Calculations on substitutional tin on the hafnium site next to substitutional calcium on the hafnium site (SnHf–CaHf) in m-HfO2 (charge -1, spin 1/2, about C1 symmetry, nucleus: O with 1 Sn at 2.00 Å, 1 Hf at 2.09 Å, 1 O at 2.16 Å and 1 Ca at 2.44 Å, with the most spin) with HSE06 (remark: this charge is never the stable one; the sign means little, as η is near 1) yield a ¹⁷O quadrupolar coupling constant CQ of 7.56 MHz and an EFG asymmetry parameter η of 0.94.
With r2SCAN on HSE06 geometries, we obtain for substitutional iridium on the zirconium site (IrZr) in m-O2Zr (charge 0, spin 1/2, about C1 symmetry, nucleus: O with 1 Ir at 1.98 Å and 2 Zr at 2.08 to 2.11 Å, 1.98 Å from the atom with the most spin) a ¹⁷O quadrupolar coupling constant CQ of -5.30 MHz and a net spin within the atom's Voronoi cell of 0.023 electrons.